[HSE] Al1 N1, C atom occupying an Al lattice site, minimum-energy configuration at every charge state (remark: not checked against measurements): change in defect formation energy at -1.5% volumetric strain under hydrostatic deformation, charge state -1, Fermi level at the VBM = -112 meV, change in defect formation energy at +1.5% volumetric strain under hydrostatic deformation, charge state -1, Fermi level at the VBM = 101 meV, strain-induced shift in formation energy under -2% in-plane biaxial strain on (001), q = -1, E_F = E_VBM = -29 meV, strain-induced shift in formation energy under +2% in-plane biaxial strain on (001), q = -1, E_F = E_VBM = -68 meV, change in defect formation energy at -1% strain under uniaxial stress along [100] for charge state -1, most favorable orientation, Fermi level at the VBM = -91 meV, change in defect formation energy at +1% strain under uniaxial stress along [100] for charge state -1, most favorable orientation, Fermi level at the VBM = -58 meV